ordered Mg0.5Zn0.5S0.25Se0.25Te0.5 (P-4)
functional: MACE-MPA-0+D3(BJ) (machine-learned potential)
V/N: 26.4 Å³ per atom

VNbO4 (Cm), neutral vanadium vacancy (5-fold site), supercell size: 36 atoms
functional: DFT-HSE06
density of states N(E) averaged over approximately E_F ± 0.4 eV: 0.002 states/eV per atom
M_tot per cell: 7 μ_B
largest local spin magnetic moment μ_spin: 1.446 μ_B

Hf2VN3 (P-3m1), (10-10) surface, 5.4 Å film
functional: DFT-r2SCAN
remark: doubtful
E_surf: 2.38 J/m^2

Cu3Au-type MgPt3(111), 9.0 Å thick film
functional: DFT-PBEsol
work function: 4.92 eV